GGA-PBE gives a (010)-oriented surface of orthorhombic NiFeB2 (Pmn21) (5.2 Å thin film) (remark: doubtful) a surface energy per unit area of 2.35 J m-2.
GGA-PBEsol gives a (010)-oriented surface of orthorhombic GaSc2N3 (Immm) (6.7 Å thin film) a surface energy per unit area of 1.12 J m-2.
PW91 gives a (100)-oriented surface of cubic PdSe2 (Pa-3) (15.8 Å thin film) (remark: doubtful: it includes the strain energy of another functional's geometry) a surface energy per unit area of 0.10 J m-2.
MACE-MPA-0 (machine-learned potential) predicts that a (001)-oriented surface of monoclinic CoIrGe2 (P21) (14.4 Å thin film) has a surface energy per unit area of 1.11 J m-2.
SevenNet-l3i5+D3(BJ) (machine-learned potential) predicts that a (11-20)-oriented surface of rhombohedral GaCuPCl (R3m) (5.8 Å thin film) has a surface energy per unit area of 0.65 J m-2.
GGA-PBE predicts that a (010)-oriented surface of orthorhombic SnS (Pnma) (4.0 Å thin film) has a surface energy per unit area of 0.27 J m-2.
rev-vdW-DF2 predicts that a (110)-oriented surface of tetragonal TaZr4C5 (I4/mmm) (6.9 Å thin film) (remark: doubtful: it includes the strain energy of another functional's geometry) has a surface energy per unit area of 1.86 J m-2.
r²SCAN predicts that the (001) surface of YbSi (Cmcm) (7.7 Å film) has a surface energy per unit area of 1.02 J m-2.
revTPSS gives a (110)-oriented surface of thortveitite-type Mg2As2O7 (C2/m) (5.1 Å thin film) (remark: doubtful: it includes the strain energy of another functional's geometry) a surface energy per unit area of 0.58 J m-2.
GGA-PBE gives the (10-10) surface of Hf2ZrC3 (P-3m1) (5.7 Å film) (remark: doubtful: it includes the strain energy of another functional's geometry) a surface energy per unit area of 3.85 J m-2.
PBE+D3(BJ) gives a (10-10)-oriented surface of wurtzite GaSb (14.9 Å thin film) (remark: doubtful: it includes the strain energy of another functional's geometry) a surface energy per unit area of 0.59 J m-2.
GGA-PBEsol predicts that a (10-10)-oriented surface of trigonal Ca2NH (P-3m1) (6.0 Å thin film) has a surface energy per unit area of 0.52 J m-2.